We ran HSE06+D3 on SnHf$_2$S$_6$ (P-3m1) and found that its volume is 22.9 Å3/atom. When RbScHgBr6 (P312) is calculated with MACE-MPA-0 (machine-learned potential), the volume is 39.2 Å3/atom. When MoB$_3$ (R-3m) ((0001) in-plane biaxial strain of +1.6%) is calculated with CHGNet 0.3.0 (machine-learned potential), the volume is 9.4 Å3/atom. When BaHSBr (P63mc) is calculated with WC, the volume is 28.4 Å3/atom.